r²SCAN gives Pd$_{6}$SrAs$_{2}$ (space group P4/mmm) a V$_{zz}$ at the Sr nucleus of -3.70 ×10²¹ V/m², a η$_{Q}$(Sr) of 0.00, a magnitude of the Sr quadrupole coupling constant of 27.3 MHz, a position of the highest-frequency peak in the strontium NQR spectrum of 4.55 MHz, a V$_{zz}$ at the As nucleus of 13.2 ×10²¹ V/m² and a η$_{Q}$(As) of 0.00.
r2SCAN+rVV10 gives C$_{10}$H$_{8}$Br$_{2}$CdCl$_{2}$N$_{2}$ (space group P2$_{1}$/c) a V$_{zz}$ at the Br nucleus of -14.0 ×10²¹ V/m², a η$_{Q}$(Br) of 0.10, a magnitude of the Br quadrupole coupling constant of 105 MHz, a position of the highest-frequency peak in the bromine NQR spectrum of 52.4 MHz, a V$_{zz}$ at the Cl nucleus of 35.8 ×10²¹ V/m² and a η$_{Q}$(Cl) of 0.10.
r2SCAN+U predicts that Cu$_{5}$Bi$_{2}$B$_{4}$O$_{14}$ (space group P-1) has a V$_{zz}$ at the Bi nucleus of -67.8 ×10²¹ V/m², a η$_{Q}$(Bi) of 0.20, a magnitude of the Bi quadrupole coupling constant of 692 MHz and a position of the highest-frequency peak in the bismuth NQR spectrum of 115 MHz.
r²SCAN gives Ba6RhPdIn (space group P312) a V$_{zz}$ at the Ba nucleus of 7.58 ×10²¹ V/m², a η$_{Q}$(Ba) of 0.91, a magnitude of the Ba quadrupole coupling constant of 43.2 MHz, a position of the highest-frequency peak in the barium NQR spectrum of 24.5 MHz, a V$_{zz}$ at the Rh nucleus of -0.29 ×10²¹ V/m² and a η$_{Q}$(Rh) of 0.00.
r²SCAN predicts that In$_{4}$Mg$_{3}$Sc (space group I4/mmm) has a V$_{zz}$ at the Sc nucleus of 0.14 ×10²¹ V/m², a η$_{Q}$(Sc) of 0.00, a magnitude of the Sc quadrupole coupling constant of 0.735 MHz, a position of the highest-frequency peak in the scandium NQR spectrum of 0.157 MHz, a V$_{zz}$ at the In nucleus of 6.33 ×10²¹ V/m² and a η$_{Q}$(In) of 0.97.
r2SCAN+U predicts that Al$_{2}$MnCa$_{2}$Si$_{4}$BO$_{16}$ (space group P-1) has a V$_{zz}$ at the Mn nucleus of 4.42 ×10²¹ V/m², a η$_{Q}$(Mn) of 0.51, a magnitude of the Mn quadrupole coupling constant of 35.3 MHz, a position of the highest-frequency peak in the manganese NQR spectrum of 10.1 MHz, a V$_{zz}$ at the B nucleus of -0.60 ×10²¹ V/m² and a η$_{Q}$(B) of 0.77.
r2SCAN+rVV10 predicts that BaLaAgTeSe2 (space group Cmcm) has a V$_{zz}$ at the Ag nucleus of 2.44 ×10²¹ V/m², a η$_{Q}$(Ag) of 0.48, a V$_{zz}$ at the Ba nucleus of -4.64 ×10²¹ V/m², a η$_{Q}$(Ba) of 0.22, a magnitude of the Ba quadrupole coupling constant of 26.5 MHz and a position of the highest-frequency peak in the barium NQR spectrum of 13.3 MHz.
r²SCAN predicts that WZrK$_{2}$N$_{4}$ (space group I-4) has a V$_{zz}$ at the N nucleus of -1.63 ×10²¹ V/m², a η$_{Q}$(N) of 0.62, a magnitude of the N quadrupole coupling constant of 0.807 MHz and a position of the highest-frequency peak in the nitrogen NQR spectrum of 0.731 MHz.
r2SCAN+rVV10 gives vacancy-ordered double perovskite rubidium hexachloropalladate a V$_{zz}$ at the Rb nucleus of 0.00 ×10²¹ V/m², a V$_{zz}$ at the Pd nucleus of 0.00 ×10²¹ V/m², a V$_{zz}$ at the Cl nucleus of 26.9 ×10²¹ V/m², a η$_{Q}$(Cl) of 0.00, a magnitude of the Cl quadrupole coupling constant of 53.1 MHz and a position of the highest-frequency peak in the chlorine NQR spectrum of 26.6 MHz.
r²SCAN predicts that RhNb$_{2}$Ta (space group Ama2) has a V$_{zz}$ at the Ta nucleus of 19.4 ×10²¹ V/m², a η$_{Q}$(Ta) of 0.16, a magnitude of the Ta quadrupole coupling constant of 1485 MHz, a position of the highest-frequency peak in the tantalum NQR spectrum of 317 MHz, a V$_{zz}$ at the Rh nucleus of 0.84 ×10²¹ V/m² and a η$_{Q}$(Rh) of 0.30.
r²SCAN gives Zn$_{16}$Ta (space group Cmcm) a V$_{zz}$ at the Ta nucleus of -2.83 ×10²¹ V/m², a η$_{Q}$(Ta) of 0.35, a magnitude of the Ta quadrupole coupling constant of 217 MHz and a position of the highest-frequency peak in the tantalum NQR spectrum of 45.9 MHz.
r²SCAN predicts that Y5SnS4 (space group I4/m) has a V$_{zz}$ at the Sn nucleus of 1.41 ×10²¹ V/m², a η$_{Q}$(Sn) of 0.00, a V$_{zz}$ at the S nucleus of -0.93 ×10²¹ V/m², a η$_{Q}$(S) of 0.00, a magnitude of the S quadrupole coupling constant of 1.56 MHz and a position of the highest-frequency peak in the sulfur NQR spectrum of 0.779 MHz.